Simulation summary

## OH-covered m-HfO₂(-111) (terminal hydroxyls: 2.3 nm⁻², bridging hydroxyls: 2.3 nm⁻²), reaction MoCl5 → MoCl4* + Cl*, 1.31 nm² cell, gas at 10 Pa
transition-state theory on optB88-vdW//r²SCAN+rVV10 results
remark: r2SCAN+rVV10 missed its lab check on sticking probabilities; a higher saddle may lie on the way; an unconfirmed saddle; from a constrained structure, not a true saddle; includes a rearrangement of the surface; other bonds change too; the saddle covers only part of the step; the saddle may be that of another motion
activation energy for reaction out of the adsorbed state from the Arrhenius equation at 250 °C: 0.30 eV
log k (base 10, k in s⁻¹) for the surface reaction from the adsorbed state at 250 °C: 9.8
log10 of the forward rate per site in s⁻¹ at 250 °C, ignoring the reverse reaction: 4.1

## bare Ru(0001), reaction HfCp(NMe2)3 → C11H22HfN3* + H* (by C-H scission; HfCp(NMe2)3 = (cyclopentadienyl)tris(dimethylamido)hafnium) at a full inhibitor layer of 1-octanethiol (bound by OctSH → C8H17S* + ½ H2; 5.7 per nm²), less one molecule per cell,, 1.57 nm² cell, gas at 10 Pa
transition-state theory on rev-vdW-DF2//r²SCAN+rVV10 results
remark: not checked against measurements; from a constrained structure, not a true saddle; the inhibitors move aside, over an unknown barrier; the reference layer relaxed to a lower form; with estimated vibrations
activation energy for reaction out of the adsorbed state from the Arrhenius equation at 250 °C: 3.98 eV
log k (base 10, k in s⁻¹) for the surface reaction from the adsorbed state at 250 °C: -30.0
log10 of the reactive uptake coefficient at 250 °C: -45.1

## bare tungsten(110), reaction [C4H9S]* + WCl5 → Cl* + [C4H9S]WCl4 at a full inhibitor layer of butanethiol (bound by BuSH → C4H9S* + ½ H2; 6.1 per nm²), 1.48 nm² cell, gas at 10 Pa
transition-state theory on r²SCAN+rVV10 results
remark: not checked against measurements; a higher saddle may lie on the way; an inhibitor lifts off the surface, over an unknown barrier; from a constrained structure, not a true saddle; includes a rearrangement of the surface; the adsorbed precursor is ionized, so this holds only at about one per cell; the top may be a constrained point on the way into the layer; with estimated vibrations
activation energy for reaction out of the adsorbed state from the Arrhenius equation at 400 °C: 2.57 eV
log10 A (s⁻¹), reaction from the adsorbed state, 400 °C: 12.6
log k (base 10, k in s⁻¹) for the surface reaction from the adsorbed state at 400 °C: -6.6

## bare molybdenum(110), reaction MoO2Cl2 → MoO2Cl2* (between the inhibitors) at a full inhibitor layer of 1-octanethiol (bound by OctSH → C8H17S* + ½ H2; 5.9 per nm²), less one molecule per cell,, 1.54 nm² cell, gas at 10 Pa
transition-state theory on rev-vdW-DF2//r²SCAN+rVV10 results
remark: not checked against measurements; from a constrained structure, not a true saddle; the reference layer relaxed to a lower form; the top may be a constrained point on the way into the layer; with estimated vibrations
activation energy for reaction out of the adsorbed state from the Arrhenius equation at 400 °C: 0.56 eV
log k (base 10, k in s⁻¹) for the surface reaction from the adsorbed state at 400 °C: 8.0
log10(k_−1/s⁻¹) for the reverse step at 400 °C: -6.6
log10 of the reactive uptake coefficient at 400 °C: -5.0

## bare copper(100), reaction Ru(tmm)(CO)3 → Ru(tmm)(CO)2* + CO* (Ru(tmm)(CO)3 = tricarbonyl(trimethylenemethane)ruthenium) at a full inhibitor layer of aniline (bound by aniline → C6H6N* + ½ H2; 3.9 per nm²), 1.01 nm² cell, gas at 10 Pa
transition-state theory on r²SCAN+rVV10 results
remark: not checked against measurements; a surface atom is drawn up, over an unknown barrier; from a constrained structure, not a true saddle; with estimated vibrations
activation energy for reaction out of the adsorbed state from the Arrhenius equation at 250 °C: 2.56 eV
log10 A (s⁻¹), reaction from the adsorbed state, 250 °C: 12.8
log k (base 10, k in s⁻¹) for the surface reaction from the adsorbed state at 250 °C: -11.9
log10(k_−1/s⁻¹) for the reverse step at 250 °C: 11.2
log10 of the forward rate per site in s⁻¹ at 250 °C, ignoring the reverse reaction: -20.3

## bare (100) face of TiN, reaction GaMe3 → GaMe2* + Me* (GaMe3 = trimethylgallium) at a full inhibitor layer of aniline (bound by aniline → C6H6N* + ½ H2; 4.5 per nm²), less one molecule per cell,, 1.78 nm² cell, gas at 10 Pa
transition-state theory on rev-vdW-DF2//r²SCAN+rVV10 results
remark: not checked against measurements; from a constrained structure, not a true saddle; with estimated vibrations
activation energy for reaction out of the adsorbed state from the Arrhenius equation at 250 °C: 0.54 eV
log k (base 10, k in s⁻¹) for the surface reaction from the adsorbed state at 250 °C: 5.4
log10(k_−1/s⁻¹) for the reverse step at 250 °C: 12.2
log10 of the forward rate per site in s⁻¹ at 250 °C, ignoring the reverse reaction: -1.0

## amorphous Si₃N₄ with F and NH surface densities of 4.3 and 4.3 nm⁻², respectively, reaction N-H* + Ru(EtCp)2 → N-Ru(EtCp)* + EtCpH (Ru(EtCp)2 = bis(ethylcyclopentadienyl)ruthenium), 1.16 nm² cell, gas at 10 Pa
transition-state theory on HSE06-D3(BJ)//r²SCAN+rVV10 results
remark: r2SCAN+rVV10 missed its lab check on sticking probabilities; crowded by its periodic images; its edge-sharing tetrahedra may be unusually reactive; one patch of a glass that a learned potential made; the slab has a lower form
activation energy for reaction out of the adsorbed state from the Arrhenius equation at 250 °C: 2.57 eV
log k (base 10, k in s⁻¹) for the surface reaction from the adsorbed state at 250 °C: -11.9
log10 of the forward rate per site in s⁻¹ at 250 °C, ignoring the reverse reaction: -16.5

## hydrogen-terminated 4H-SiC(0001) surface with one H bonded to each topmost Si, reaction Si-H* + Hf(NEtMe)4 → Si-Hf(NEtMe)3* + HNEtMe (Hf(NEtMe)4 = tetrakis(ethylmethylamido)hafnium), 1.56 nm² cell, gas at 10 Pa
transition-state theory on optB88-vdW//r²SCAN+rVV10 results
remark: r2SCAN+rVV10 missed its lab check on sticking probabilities; a lower path may exist; on the hexagonally stacked one of this polytype's two terraces; the saddle may be that of another motion
activation energy for reaction out of the adsorbed state from the Arrhenius equation at 250 °C: 1.82 eV
log k (base 10, k in s⁻¹) for the surface reaction from the adsorbed state at 250 °C: -7.4
log10(k_−1/s⁻¹) for the reverse step at 250 °C: 1.4
log10 of the reactive uptake coefficient at 250 °C: -18.7

## SiO₂(101) in the α-cristobalite phase functionalized with Si-H groups at 4.9 nm⁻², reaction Mo(CO)6 → Mo(CO)5* + CO, 1.63 nm² cell, gas at 10 Pa
transition-state theory on HSE06-D3(BJ)//r²SCAN+rVV10 results
remark: r2SCAN+rVV10 missed its lab check on sticking probabilities; a lower path may exist; the saddle may be that of another motion
activation energy for reaction out of the adsorbed state from the Arrhenius equation at 250 °C: 1.52 eV
log k (base 10, k in s⁻¹) for the surface reaction from the adsorbed state at 250 °C: -1.3
log10(k_−1/s⁻¹) for the reverse step at 250 °C: 8.2
log10 of the reactive uptake coefficient at 250 °C: -14.0

## clean distorted cubic-phase TaN(100), reaction MoOCl4 → MoOCl3* + Cl*, 1.54 nm² cell, gas at 10 Pa
transition-state theory on rev-vdW-DF2//r²SCAN+rVV10 results
remark: this method missed its lab check on sticking probabilities; a bond of the adsorbed molecule is much longer than in the gas; a structure isn't fully relaxed; its electronic state is in doubt; other bonds change too; the ideal slab's distortion is peculiar to this cell
activation energy for reaction out of the adsorbed state from the Arrhenius equation at 250 °C: 0.43 eV
log k (base 10, k in s⁻¹) for the surface reaction from the adsorbed state at 250 °C: 8.6

## amorphous Al₂O₃ with 7.2 OH/nm², reaction O-H* + MoO2(acac)2 → O-MoO2(acac)* + Hacac (MoO2(acac)2 = bis(acetylacetonato)dioxomolybdenum) at a full inhibitor layer of (dimethylamino)trimethylsilane (bound by SiMe3(NMe2) + H* → SiC3H9* + C2H7N; 2.7 per nm²), less one molecule per cell,, 1.11 nm² cell, gas at 10 Pa
transition-state theory on optB88-vdW//r²SCAN+rVV10 results
remark: not checked against measurements; crowded by its periodic images; one patch of a glass that a learned potential made; the slab has a lower form; with estimated vibrations
activation energy for reaction out of the adsorbed state from the Arrhenius equation at 250 °C: 0.97 eV
log k (base 10, k in s⁻¹) for the surface reaction from the adsorbed state at 250 °C: 3.7

## hydroxylated wurtzite ZnO(0001), with 5.6 bridging OH per nm², reaction Mo(CO)6 → MoC6O6* (in which the surface's O-H bond parts), 1.08 nm² cell, gas at 10 Pa
transition-state theory on r²SCAN+rVV10 results
remark: this method missed its lab check on sticking probabilities; the polar slab has an unscreened field
activation energy for reaction out of the adsorbed state from the Arrhenius equation at 250 °C: 0.27 eV
log10 A (s⁻¹), reaction from the adsorbed state, 250 °C: 12.0
log k (base 10, k in s⁻¹) for the surface reaction from the adsorbed state at 250 °C: 9.4
log10(k_−1/s⁻¹) for the reverse step at 250 °C: 3.1
log10 of the forward rate per site in s⁻¹ at 250 °C, ignoring the reverse reaction: 1.2